Task: estimate the LDA result for Nb2Re2S5Te3 (P3m1) (remark: doubtful: it includes the strain energy of another functional's geometry).
Answer: formation energy -0.63 eV per atom

Task: estimate the HSE06 result for Ge5S2SeTe2 (I4mm).
Answer: optical reflectivity at a wavelength of 589 nm 62.44 %, 589 nm refractive index 4.487, optical constant k at λ = 589 nm 4.205, 193 nm refractive index 1.163 and optical constant k at λ = 193 nm 2.179

Task: estimate the r2SCAN+rVV10 result for La₂LuNiAl₃Ge₂ (Amm2, no. 38) (+3% uniaxial strain along [010]).
Answer: theoretical E_gap 0.00 eV

Q: What does r2SCAN give for Cs₂YbBrCl₃ (Cmme, no. 67)?
A: The mean atomic volume is 36.8 Å3/atom.

Q: What does PBEsol give for Sc₄NiPt₃Cu₄Sn₄ (P4̄3m, no. 215) (+1% biaxial strain in the (001) plane) (remark: doubtful)?
A: The E_strained − E_unstrained is 0.161 meV atom⁻¹.

Q: What does SCAN give for Nb₃Au₂ (I4/mmm, no. 139) (+0.5% biaxial strain in the (001) plane)?
A: The density of states within about 0.2 eV of the Fermi energy is 0.649 states/eV per atom.

Task: estimate the HSE06 result for LiVSe2 (R3m) (remark: doubtful).
Answer: hole effective mass (harmonic mean over directions) 1.200 m_e

Task: estimate the r2SCAN result for In3Al2Sb2As3 (Imm2) (+3% biaxial strain in the (010) plane).
Answer: longest As–neighbour distance in the first coordination sphere 2.702 angstrom and (010) out-of-plane strain -1.700 %

Q: What does HSE06 give for In₃PAs₂ (P3̄m1, no. 164) (remark: doubtful)?
A: The density of states within about 0.2 eV of the Fermi energy is 0.344 states/eV per atom.

Q: What does SOGGA11 give for PtPd₂NiGe₄ (Pm, no. 6)?
A: The formation energy is -0.52 eV per atom.

In experiments on NpP (NaCl type, Fm-3m), the ordered moment is 2.3 μB (for Np, larger of two moments in 3+3- structure).
Q: What does LDA (VWN) give for NpP (P6̄m2, no. 187)?
A: The density of states within about 0.2 eV of the Fermi energy is 2.911 states/eV per atom, the average Fermi velocity is 1.057 10⁵ m/s, the near-EF spin polarization is 89.10 % and the largest on-site spin moment is 3.420 μB.

Task: estimate the vdW-DF-C09 result for a 2D slab of InSe (+0.8% uniaxial strain along a shortest lattice vector) (remark: doubtful).
Answer: hole effective mass (harmonic mean over directions) 3.958 m_e